DFT results

Formula & Case & Functional & Remark & E_seg,min (bulk interstitial reference in Al3Sc, negative = bound) [eV] \\
\hline
interstitial F at the coincidence interface of Al3Sc(111) with Si-terminated 3C-SiC(111) & one impurity atom per 1.16 nm², near-coincidence match of 4:13 surface cells, in-plane rotation 13.9°, misfit accommodated by straining SiC 4.1% and 4.1% & PBEsol & not checked against measurements; an idealized interface, with no sites tried inside the SiC & -0.83 \\